First-principles data

Task: estimate the r2SCAN+rVV10 result for spinel Sn3N4.
Answer: net moment 0.00 μB/atom

Task: estimate the r2SCAN result for NiTiF6 (space group R-3, #148) (remark: the magnetic order is undecided).
Answer: net moment 0.25 μB/atom

Task: estimate the r2SCAN result for SrCu2GeS4 (space group P3_221, #154).
Answer: net moment 0.00 μB/atom

Task: estimate the r2SCAN+rVV10 result for TlRhTe2 (space group P-3m1, #164).
Answer: net moment 0.00 μB/atom

Task: estimate the r2SCAN+rVV10 result for PrCdPO (space group R-3m, #166) (remark: 4f moments left out).
Answer: net moment 0.00 μB/atom

Q: What does r2SCAN give for Ca3Ti2O7 (space group Cmcm, #63)?
A: The net moment is 0.00 μB/atom.

Task: estimate the r2SCAN result for SrAg2O2 (space group I4_1/amd, #141).
Answer: net moment 0.00 μB/atom

Q: What does r2SCAN give for layered LiNbO2?
A: The net moment is 0.00 μB/atom.

Task: estimate the r2SCAN+rVV10 result for MgCdTe2 (space group P-4m2, #115).
Answer: net moment 0.00 μB/atom

Task: estimate the r2SCAN result for CaPd2Al (space group P63/mmc).
Answer: net moment 0.00 μB/atom

Task: estimate the r2SCAN result for Fe2SnS4 (space group Pnma, #62).
Answer: net moment 0.00 μB/atom

Q: What does r2SCAN+rVV10 give for La4ThSbTe4 (space group I4/m, #87)?
A: The net moment is 0.00 μB/atom.

Task: estimate the r2SCAN+U result for BaCu(AsO4)F (space group P2_12_12_1, #19) (remark: the magnetic order is undecided).
Answer: net moment 0.12 μB/atom

Q: What does r2SCAN give for NaPt2Se3 (space group P6_3mc, #186)?
A: The net moment is 0.00 μB/atom.

Task: estimate the r2SCAN result for BaSrZrNbO6 (space group F-43m, #216).
Answer: net moment 0.00 μB/atom

Task: estimate the r2SCAN+D4 result for Ga2Se5 (space group C2/m).
Answer: net moment 0.00 μB/atom

Q: What does r2SCAN+rVV10 give for P2O5 (space group Fdd2, #43)?
A: The net moment is 0.00 μB/atom.

Task: estimate the r2SCAN0 result for X2-Sc2SiO5.
Answer: net moment 0.00 μB/atom

Task: estimate the r2SCAN result for ScNb3C4 (space group Cmmm, #65).
Answer: net moment 0.00 μB/atom

Q: What does r2SCAN+rVV10 give for Ni2SbTe (space group P-6m2, #187)?
A: The net moment is 0.00 μB/atom.

Task: estimate the r2SCAN result for Ni3Cu4Zn (space group P4mm, #99) (remark: the magnetic order is undecided).
Answer: net moment 0.12 μB/atom

Q: What does HSE06 give for Li2Ti12O25 (space group P1)?
A: The net moment is 0.00 μB/atom.

Q: What does r2SCAN+rVV10 give for Pd13Ge2 (space group P-1, #2)?
A: The net moment is 0.00 μB/atom.

Q: What does r2SCAN give for Y4N3S (space group R-3m)?
A: The net moment is 0.00 μB/atom.

Task: estimate the HSE06 result for Nb2O3 (space group C2/c).
Answer: net moment 0.00 μB/atom

Q: What does r2SCAN give for NbV2C (space group Cmcm, #63)?
A: The net moment is 0.00 μB/atom.

Q: What does r2SCAN give for Ba3WO6 (space group Fm-3m)?
A: The net moment is 0.00 μB/atom.

Task: estimate the r2SCAN result for half-Heusler HoPtBi (remark: 4f moments left out).
Answer: net moment 0.00 μB/atom

Task: estimate the optB86b-vdW result for LiSb2Te4 (space group R-3m, #166).
Answer: net moment 0.00 μB/atom

Task: estimate the r2SCAN+rVV10 result for Hf3SiO8 (space group I-42m, #121).
Answer: net moment 0.00 μB/atom

Task: estimate the r2SCAN+D4 result for AlGeSe3 (space group R-3).
Answer: net moment 0.00 μB/atom

Task: estimate the r2SCAN result for Sc4OsCl4 (space group C2/c).
Answer: net moment 0.00 μB/atom